compound, space group, case, functional, result
InGe3, I4/mmm, -, PBEsol, ΔE_f 0.23 eV per atom
triclinic hafnium telluride Hf3Te, "P1, no. 1", -, r²SCAN+SOC, DOS near E_F (about ±0.4 eV) 0.608 states/eV per atom
orthorhombic zirconium rhodium arsenide ZrRhAs(0 1 0) surface, "Pnma, no. 62", 5.9 Å thick film, WC, DOS near E_F (about ±0.2 eV) 0.630 states/eV per atom
intermetallic TiPd, -, "film with its surfaces parallel to the (010) planes, roughly 11 angstroms thick, using the ordered phase's crystallographic axes, outermost palladium atoms replaced by platinum", PBEsol, mean NN distance 2.638 Å; thickness excluding van der Waals radii 9.105 Å; distance from a substituent to the closest unsubstituted atom of the slab 2.577 Å